Calculations on RbLi2F3 (space group Immm) with LDA (remark: doubtful) yield a hole eff. mass (directional harmonic avg.) of 2.401 m_0.
Calculations on K4Ba4As3P (space group P-43m) with HSE06 (remark: doubtful: it includes the strain energy of another functional's geometry) yield a mixing enthalpy with respect to F-43m KBaP and F-43m KBaAs of 0.603 meV/atom.